Calculated properties

When the reaction O-H* + SiI4 → O-SiI3* + HI (first ligand exchange) on amorphous SiO2 with a surface OH density of 4.1 nm⁻² (cell area 1.45 nm²) is calculated with transition-state theory on HSE06-D3(BJ)//r2SCAN+rVV10 (remark: r2SCAN+rVV10 missed its lab check on barriers; one patch of a glass that a learned potential made), the log10 of the barrier-crossing rate in s⁻¹ per vacant site from the gas phase at 200 °C and 1 Torr is -4.0, the log10 of the barrier-crossing rate in s⁻¹ per vacant site from the gas phase at 300 °C and 1 Torr is -3.4, the log10 of the barrier-crossing rate in s⁻¹ per vacant site from the gas phase at 400 °C and 1 Torr is -3.0, the decadic logarithm of the unimolecular rate constant (s⁻¹) for reaction of the adsorbed complex at 100 °C is -6.8, the decadic logarithm of the unimolecular rate constant (s⁻¹) for reaction of the adsorbed complex at 200 °C is -2.9 and the decadic logarithm of the unimolecular rate constant (s⁻¹) for reaction of the adsorbed complex at 300 °C is -0.3.
When the reaction As(CH3)3(g) → As(CH3)2* + CH3* (dissociative adsorption; As(CH3)2 goes to the As atom and CH3 to the Ga atom) at two bonded surface atoms (bare Ga and bare As) on clean GaAs(110) (1.35 nm² cell) is calculated with transition-state theory on rev-vdW-DF2//r2SCAN+rVV10 (remark: r2SCAN+rVV10 missed its lab check on barriers; a higher saddle may lie on the way; a lower path may exist), the log10 r (r in s⁻¹ per free site), from the gas phase at 1 Torr and 400 °C is -9.6, the log10 r (r in s⁻¹ per free site), from the gas phase at 1 Torr and 550 °C is -7.6, the log10 r (r in s⁻¹ per free site), from the gas phase at 1 Torr and 700 °C is -6.2, the log k (base 10, s⁻¹) referenced to the adsorbed state, T = 400 °C is -3.8, the log k (base 10, s⁻¹) referenced to the adsorbed state, T = 550 °C is -0.7 and the log k (base 10, s⁻¹) referenced to the adsorbed state, T = 700 °C is 1.5.
When the etch step (*N)SiF3 + HF(g) → *NH + SiF4(g) (HF breaking the last Si-N back bond, with a neighbouring group of the surface as the proton's relay; once the site has reacted with 2 HF) on β-Si3N4(0001) with 6.0 OH and 6.0 NH per nm² (1.50 nm² cell) is calculated with transition-state theory on HSE06-D3(BJ)//r2SCAN+rVV10 with a ωB97M-V cluster correction (remark: r2SCAN+rVV10 missed its lab check on barriers; a lower path may exist; the surface is metastable, as it has a lower form), the log₁₀ of the barrier-crossing rate (s⁻¹ per free site) from the gas phase at 25 °C and 1 Torr is -24.2, the log₁₀ of the barrier-crossing rate (s⁻¹ per free site) from the gas phase at 250 °C and 1 Torr is -12.9, the log₁₀ of the barrier-crossing rate (s⁻¹ per free site) from the gas phase at 600 °C and 1 Torr is -6.9, the decadic logarithm of the barrier-crossing rate constant in s⁻¹ from the adsorbed state at 25 °C is -22.9, the decadic logarithm of the barrier-crossing rate constant in s⁻¹ from the adsorbed state at 250 °C is -7.9 and the decadic logarithm of the barrier-crossing rate constant in s⁻¹ from the adsorbed state at 600 °C is 0.1.
We ran transition-state theory on RPBE//r2SCAN+rVV10 on the etch step Br2(g) → Br (on a further H) + Br (on the site's own Ge and its neighbour Ge), with the surface's Ge-Ge (the named bond) and Ge-Ge and Ge-H parted, which frees HBr (the first reaction of Br2 near the Ge-Ge back bond of (*Ge)(*GeH)GeBr2; once the site has reacted with 1 HBr) on Ge(110) with one H on each top Ge atom (1.36 nm² supercell) (remark: r2SCAN+rVV10 missed its lab check on barriers; a lower path may exist; another bond may react more easily) and found that its log10 r (r in s⁻¹ per free site) from the gas phase at 1 Torr, 25 °C is -7.0, its log10 r (r in s⁻¹ per free site) from the gas phase at 1 Torr, 250 °C is -3.0 and its log10 r (r in s⁻¹ per free site) from the gas phase at 1 Torr, 600 °C is -0.7.